DFT results

Task: estimate the r²SCAN result for GaBF4 (space group Pnma).
Answer: hole mass (along a) 3.3 m_e, hole mass (along b) 6.7 m_e and hole mass (along c) 34 m_e

Q: What does r²SCAN give for CeMgN2 (space group Pnma)?
A: The hole mass (along a) is 0.58 m_e, the hole mass (along b) is 5.5 m_e and the hole mass (along c) is 18 m_e.

Q: What does r²SCAN give for Rb6UMo4O18 (space group C2/c)?
A: The hole mass (along c) is 9.3 m_e, the hole mass (along b) is 10 m_e and the hole mass (normal to the bc plane) is 15 m_e.

Q: What does r2SCAN+rVV10 give for C14H12BrClN2O4 (space group P2_1)?
A: The hole mass (along b) is 2.5 m_e.

Task: estimate the r2SCAN+U result for NbMo2O6 (space group P4_2nm).
Answer: hole mass (in the ab plane) 1.8 m_e

Task: estimate the r²SCAN result for Cs3Tl(SeO4)2 (space group P-3m1).
Answer: hole mass (in the ab plane) 2.5 m_e and hole mass (along c) 4.3 m_e

Task: estimate the r2SCAN+rVV10 result for C10H10Cl2N2OS (space group P-1).
Answer: hole mass (at 28° from [10−1]) 15 m_e and hole mass (at 24° from [1−11]) 24 m_e

Task: estimate the r2SCAN+U result for TlFe(PO4)2 (space group C2/m).
Answer: hole mass (at 18° from the normal to the bc plane) 1.4 m_e, hole mass (at 18° from c) 1.9 m_e and hole mass (along b) 2.9 m_e